Computed values

* W(110), with half a layer of O in threefold hollows (2×1), reaction [C2H6N]* + Ru(EtCp)2 → EtCp* + [C2H6N]Ru(EtCp) (Ru(EtCp)2 = bis(ethylcyclopentadienyl)ruthenium) at a full inhibitor layer of (dimethylamino)trimethylsilane (bound by SiMe3(NMe2) → SiC3H9* + C2H6N*; 1.2 per nm²), 1.70 nm² cell, gas at 10 Pa: transition-state theory on optB88-vdW//r2SCAN+rVV10 (remark: not checked against measurements; an inhibitor lifts off the surface, over an unknown barrier; from a constrained structure, not a true saddle; the final products' energy is unknown; with estimated vibrations) log10 of the site-normalized net reaction rate in s⁻¹ at 150 °C, with competing channels neglected -30.5, log10 of the site-normalized net reaction rate in s⁻¹ at 250 °C, with competing channels neglected -24.6, log10 of the site-normalized net reaction rate in s⁻¹ at 350 °C, with competing channels neglected -20.7
* bare TiN(100), reaction Ru(cymene)(chd) → Ru(cymene)* + chd* (Ru(cymene)(chd) = (1,3-cyclohexadiene)(p-cymene)ruthenium) at a full inhibitor layer of bis(dimethylamino)dimethylsilane (bound by SiMe2(NMe2)2 → SiC4H12N* + C2H6N*; 1.1 per nm²), less one molecule per cell,, 1.78 nm² cell, gas at 10 Pa: transition-state theory on rev-vdW-DF2//r2SCAN+rVV10 (remark: not checked against measurements; with estimated vibrations) Arrhenius activation energy Ea with the adsorbed state as initial state, T = 250 °C 1.20 eV, log10 of the rate constant from the adsorbed state in s⁻¹ at 250 °C 1.0, log10(k_rev/s⁻¹) at 250 °C -5.8, log10 of the reactive sticking probability at 250 °C -8.2
* bare Ru(0001), reaction C8H18O3P* + H2O → OctPO3H2 + OH* at a full inhibitor layer of octylphosphonic acid (bound by OctPO3H2 → PC8H18O3* + ½ H2; 5.7 per nm²), 1.57 nm² cell: optB88-vdW//r2SCAN+rVV10 (remark: r2SCAN+rVV10 missed its lab check on layers' densities and losses; other bonds change too; the gaseous product is hardly bound there) final-state energy with products adsorbed, relative to reactants at infinite separation 2.27 eV
* bare NiAl(110) slab, reaction Hf(NMe2)4 → C8H23HfN4* + H* (by C-H scission; Hf(NMe2)4 = tetrakis(dimethylamido)hafnium) at a full inhibitor layer of butanethiol (bound by BuSH → C4H9S* + ½ H2; 6.5 per nm²), in-plane cell area 0.92 nm²: r2SCAN+rVV10 (remark: not checked against measurements; a surface atom is drawn up, over an unknown barrier; crowded by its periodic images; from a constrained structure, not a true saddle; the inhibitors move aside, over an unknown barrier) activation barrier relative to the adsorbed state 6.93 eV
* a-SiO2 with an OH site density of 4.1 sites/nm², reaction O-H* + Ir(MeCp)(chd) → O-Ir(chd)* + MeCpH (Ir(MeCp)(chd) = (1,3-cyclohexadiene)(methylcyclopentadienyl)iridium) at a full inhibitor layer of (dimethylamino)trimethylsilane (bound by SiMe3(NMe2) + H* → SiC3H9* + C2H7N; 2.8 per nm²), less one molecule per cell,, surface cell area 1.45 nm², p = 10 Pa: transition-state theory on rev-vdW-DF2//r2SCAN+rVV10 (remark: not checked against measurements; one patch of a glass that a learned potential made; the slab has a lower form; with estimated vibrations) log10 of the site-normalized net reaction rate in s⁻¹ at 150 °C, with competing channels neglected -16.4, log10 of the site-normalized net reaction rate in s⁻¹ at 250 °C, with competing channels neglected -13.5, log10 of the site-normalized net reaction rate in s⁻¹ at 350 °C, with competing channels neglected -11.4
* amorphous WO3 with 4.1 OH per nm² (a model of tungsten's native oxide), reaction [C2H5O]* + MoCl5 → Cl* + [C2H5O]MoCl4 at a full inhibitor layer of ethanol (bound by EtOH + OH* → C2H5O* + H2O; 3.4 per nm²), less one molecule per cell,, 1.46 nm² cell, gas at 10 Pa: transition-state theory on optB88-vdW//r2SCAN+rVV10 (remark: not checked against measurements; a higher saddle may lie on the way; a lower path may exist; an unconfirmed saddle; one patch of a glass that a learned potential made; with estimated vibrations) log10 of the site-normalized net reaction rate in s⁻¹ at 250 °C, with competing channels neglected -7.5, log10 of the site-normalized net reaction rate in s⁻¹ at 400 °C, with competing channels neglected -6.0, log10 of the site-normalized net reaction rate in s⁻¹ at 550 °C, with competing channels neglected -5.0
* β-Si3N4(0001) with 6.0 OH and 6.0 NH per nm², carrying the product of O-H* + Ru(EtCp)(NC4H4) → O-Ru(EtCp)* + pyrrole, H2 adsorbed, in-plane cell area 1.50 nm²: r2SCAN+rVV10 (remark: the slab has a lower form) minimum interatomic distance between H of the adsorbed molecule and Ru of the substrate surface 1.73 Å, largest relative increase in intramolecular H–H bond length on adsorption 15 %, total Bader charge of the adsorbed molecule -0.02 e
* a-HfO2 with an OH site density of 6.7 sites/nm², reaction O-H* + Hf(NMe2)4 → O-Hf(NMe2)3* + HNMe2 (Hf(NMe2)4 = tetrakis(dimethylamido)hafnium) at a full inhibitor layer of p-toluidine (bound by toluidine + OH* → C7H8N* + H2O; 4.2 per nm²), less one molecule per cell,, surface cell area 1.19 nm², p = 10 Pa: transition-state theory on optB88-vdW//r2SCAN+rVV10 (remark: not checked against measurements; from a constrained structure, not a true saddle; one patch of a glass that a learned potential made; with estimated vibrations) log10 of the rate constant from the adsorbed state in s⁻¹ at 250 °C -18.3
* Cu2O(100) with 5.6 bridging OH per nm² (a model of copper's native oxide), carrying the product of O-H* + Ru(dmpd)2 → O-Ru(dmpd)* + Hdmpd, reaction Ru(dmpd)* + H2 → RuH* + Hdmpd, surface cell area 1.43 nm², p = 10 Pa: transition-state theory on r2SCAN+rVV10 (remark: not checked against measurements; a bond of the adsorbed molecule is much longer than in the gas; a spin crossing wasn't calculated; the precursor's own reaction is doubtful; the product can fall back, so it assumes a further step that takes 1 s; the reference surface relaxed to a lower form) log10 of the site-normalized net reaction rate in s⁻¹ at 150 °C, with competing channels neglected -7.9, log10 of the site-normalized net reaction rate in s⁻¹ at 250 °C, with competing channels neglected -8.4, log10 of the site-normalized net reaction rate in s⁻¹ at 350 °C, with competing channels neglected -8.4, log10 of the site-normalized net reaction rate in s⁻¹ at 450 °C, with competing channels neglected -6.0
* a-Al2O3 with an OH site density of 7.2 sites/nm², reaction O-[C3H9Si]* + InMe3 → O-InMe2* + [C3H9Si]Me (InMe3 = trimethylindium) at a full inhibitor layer of (dimethylamino)trimethylsilane (bound by SiMe3(NMe2) + H* → SiC3H9* + C2H7N; 2.7 per nm²), in-plane cell area 1.11 nm²: rev-vdW-DF2//r2SCAN+rVV10 (remark: not checked against measurements; one patch of a glass that a learned potential made; the slab has a lower form) ΔE‡ relative to the separated reactants 1.39 eV, activation barrier relative to the adsorbed state 1.99 eV, final-state energy with products adsorbed, relative to reactants at infinite separation -0.04 eV, reaction energy from the separated reactants to the separated products 0.46 eV
* amorphous MoO3 slab with a surface OH density of 4.1 per nm², modeling the native oxide on molybdenum, reaction O-H* + Mo(C6H6)2 → O-Mo(C6H6)(C6H6·H)*, in-plane cell area 1.46 nm²: optB88-vdW//r2SCAN+rVV10 (remark: not checked against measurements; a structure isn't fully relaxed; one patch of a glass that a learned potential made) final-state energy with products adsorbed, relative to reactants at infinite separation -2.20 eV
* bare Cu(111) surface, reaction AlCl3 → AlCl2* + Cl* at a full inhibitor layer of aniline (bound by aniline → C6H6N* + ½ H2; 5.4 per nm²), less one molecule per cell,, surface cell area 1.48 nm², p = 10 Pa: transition-state theory on r2SCAN+rVV10 (remark: not checked against measurements; from a constrained structure, not a true saddle; the top may be a constrained point on the way into the layer; with estimated vibrations) base-10 logarithm of the Arrhenius A factor for reaction from the adsorbed precursor state in s⁻¹ at 250 °C 13.5, log10 of the rate constant from the adsorbed state in s⁻¹ at 250 °C 6.4
* bare Mo(110) surface, MoF6 adsorbed on a full inhibitor layer of trimethoxy(propyl)silane (bound by Si(nPr)(OMe)3 → SiC5H13O2* + CH2O* + ½ H2; 2.0 per nm²), in-plane cell area 1.54 nm²: transition-state theory on rev-vdW-DF2//r2SCAN+rVV10 (remark: not checked against measurements; it binds more strongly between the inhibitors; the adsorbed precursor is ionized, so this holds only at about one per cell; with estimated vibrations) Arrhenius activation energy Ea,des for desorption of the intact molecule, T = 400 °C 1.58 eV, 250 °C rate constant for desorption as the intact molecule, as log10(k/s⁻¹) 0.1, 400 °C rate constant for desorption as the intact molecule, as log10(k/s⁻¹) 3.5, 550 °C rate constant for desorption as the intact molecule, as log10(k/s⁻¹) 5.6
* bare CoSi2(111), ending in a Si-Co-Si trilayer, MoCl5 adsorbed on a full inhibitor layer of (dimethylamino)trimethylsilane (bound by SiMe3(NMe2) → SiC5H14N* + H*; 2.7 per nm²), 1.10 nm² cell: r2SCAN+rVV10 (remark: the adsorbed precursor is ionized, so this holds only at about one per cell) shortest distance from the molecule's Cl to an inhibitor's H 2.74 Å, h(Mo) of the precursor above the uppermost heavy atom of the unperturbed layer 1.7 Å, total Bader charge of the adsorbed molecule -0.57 e
* bare Pt(111), reaction Hf(MeCp)2Me(OMe) → Hf(MeCp)2(OMe)* + Me* (Hf(MeCp)2Me(OMe) = methoxo(methyl)bis(methylcyclopentadienyl)hafnium), 1.07 nm² cell: RPBE//r2SCAN+rVV10 (remark: r2SCAN+rVV10 missed its lab check on barriers; a higher saddle may lie on the way; an approximate top, which may be no true saddle; its electronic state is in doubt; the saddle may be that of another motion) activation barrier relative to the adsorbed state 0.90 eV, ΔE‡ relative to the separated reactants 0.89 eV
* disordered RuO2 layer on Ru(0001), with 3.8 OH per nm² (a model of ruthenium's native oxide), bis(cyclopentadienyl)cobalt adsorbed, in-plane cell area 1.57 nm²: r2SCAN+rVV10 (remark: not checked against measurements; crowded by its periodic images; one patch of a glass that a learned potential made; the adsorbed molecule is an ion) ΔE_ads for the molecularly adsorbed state (negative = stable) -2.33 eV
* Co(0001), with a full layer of H in fcc hollows, reaction Mo(CO)6 → Mo(CO)5* + CO*, 0.84 nm² cell, gas at 10 Pa: transition-state theory on r2SCAN+rVV10 (remark: this method missed its lab check on sticking probabilities; another reaction may be faster) Arrhenius activation energy Ea with the adsorbed state as initial state, T = 250 °C 1.16 eV, base-10 logarithm of the Arrhenius A factor for reaction from the adsorbed precursor state in s⁻¹ at 250 °C 12.0, log10 of the rate constant from the adsorbed state in s⁻¹ at 250 °C 0.9, log10(k_rev/s⁻¹) at 250 °C 4.0, log10 of the forward rate per site in s⁻¹ at 250 °C, ignoring the reverse reaction -8.0
* bare NiSi(010), in the setting Pnma, whose b is the shortest axis, reaction [C4H9S]* + MoCl5 → Cl* + [C4H9S]MoCl4 at a full inhibitor layer of butanethiol (bound by BuSH → C4H9S* + H*; 4.4 per nm²), 1.13 nm² cell, gas at 10 Pa: transition-state theory on optB88-vdW//r2SCAN+rVV10 (remark: not checked against measurements; each molecule is taken to wait as the bound ion; from a constrained structure, not a true saddle; the products lie above the transition state; the slab has a lower form; with estimated vibrations) log10 of the reactive sticking probability at 400 °C -3.9